Compound	Symmetry	System	Method	Remark	Defect formation energy [eV]
GeBiSb3Te7	P3m1	neutral Bi-on-Te antisite (site 6 of 7), 36-atom cell, from the pure elements	DFT-LDA	doubtful: it includes the strain energy of another functional's geometry	1.1
NbW2CrP2	P4mm	neutral W-on-Nb antisite, 24-atom cell, from the pure elements	r2SCAN meta-GGA	-	0.8
ZnSe (zinc selenide)	I$\bar{4}$m2	neutral Zn interstitial (Zn$_{\mathrm{i}}$), under +1.2% of biaxial strain in the (001) plane, 32-atom cell, Se-rich	r2SCAN+D3(BJ)	doubtful: it includes the strain energy of another functional's geometry	4.8
GeBi$_{2}$Te$_{4}$	R$\bar{3}$m	neutral Cu interstitial (Cu$_{\mathrm{i}}$), 28-atom cell, from the pure elements	SevenNet-0 (machine-learned potential)	doubtful: it includes the strain energy of another functional's geometry	0.4
C	C2/m	neutral H interstitial, 36-atom cell, from the pure elements	DFT-LDA	doubtful: it includes the strain energy of another functional's geometry	2.6
MgCu2GeTe4	I-4	neutral Cu vacancy (site 1 of 2), 32-atom cell, from the pure elements	DFT (PBEsol)	-	0.4
parascandolaite (potassium magnesium fluoride)	-	neutral O interstitial (O$_{\mathrm{i}}$), 40-atom cell, from the pure elements	PBE+D3	doubtful: it includes the strain energy of another functional's geometry	3.6
SnSi$_{4}$Ge$_{5}$	Cm	neutral Sn antisite on the Si site (Sn$_{\mathrm{Si}}$) (site 4 of 4), 30-atom cell, from the pure elements	DFT-LDA	doubtful: it includes the strain energy of another functional's geometry	0.1
β1-Cu$_{3}$Al	Fm$\bar{3}$m	neutral vacancy on the Al sublattice (V$_{\mathrm{Al}}$), 32-atom cell, Al-rich	r2SCAN+D3(BJ)-ATM	-	2.0
Cd$_{2}$SSe	R$\bar{3}$m	neutral Se antisite on the S site (Se$_{\mathrm{S}}$), 28-atom cell, from the pure elements	DFT (PBEsol)	-	0.2
tetragonal scheelite KO$_{4}$I	-	neutral vacancy on the I sublattice (V$_{\mathrm{I}}$), 24-atom cell, from the pure elements	DFT (PBE)	doubtful	2.1
TiGeSi	F222	neutral vacancy on the Ti sublattice (V$_{\mathrm{Ti}}$) (next to 4 Ge and 6 Si), 36-atom cell, from the pure elements	PET-MAD-S 1.6 (machine-learned potential)	-	3.5
NaFe4Sb12	Im-3	neutral Fe vacancy, 34-atom cell, from the pure elements	DFT (PBEsol)	-	1.2
InGaN$_{2}$	P3m1	neutral Ga antisite on the In site (Ga$_{\mathrm{In}}$) (site 3 of 3), 36-atom cell, from the pure elements	PET-OMat-S (machine-learned potential)	-	-1.3
SrZn2Sb2	P-3m1	neutral Sb vacancy, 30-atom cell, from the pure elements	PBE+D3	doubtful: it includes the strain energy of another functional's geometry	2.1
LiAg$_{3}$O$_{2}$	Ibam	neutral vacancy on the Ag sublattice (V$_{\mathrm{Ag}}$) (8-fold site), 24-atom cell, from the pure elements	DFT (PBE)	-	0.7
PtNiCuAl$_{3}$	P4mm	neutral Al antisite on the Ni site (Al$_{\mathrm{Ni}}$), 24-atom cell, from the pure elements	MACE-MPA-0 (machine-learned potential)	-	2.1
Si$_{5}$C$_{3}$	P$\bar{4}$3m	neutral Si antisite on the C site (Si$_{\mathrm{C}}$), 32-atom cell, Si-rich	DFT (PBE)	doubtful: it includes the strain energy of another functional's geometry	1.6
zinc-blende SiGe	F-43m	neutral Si vacancy, 54-atom cell, Ge-rich	PET-OMat-S (machine-learned potential)	-	2.6
B11 TiCu	-	neutral Ti antisite on the Cu site (Ti$_{\mathrm{Cu}}$), 32-atom cell, Ti-rich	DFT (PBE)	-	1.0
permingeatite (Cu$_{3}$SbSe$_{4}$)	-	neutral Sb antisite on the Cu site (Sb$_{\mathrm{Cu}}$) (site 1 of 2), 32-atom cell, from the pure elements	r2SCAN meta-GGA	-	2.1
TaSiC2	R3m	neutral C vacancy (next to 3 Si and 1 Ta), 28-atom cell, from the pure elements	DFT (PBE)	-	1.5
ZrRuNiSi$_{2}$	I$\bar{4}$m2	neutral vacancy on the Si sublattice (V$_{\mathrm{Si}}$), 25-atom cell, from the pure elements	DFT (PBE)	-	2.9
Sb4SeTe5	-	neutral Te vacancy (site 1 of 3) in a sheet, 20-atom cell, from the pure elements	r2SCAN+D4	doubtful: it includes the strain energy of another functional's geometry	1.6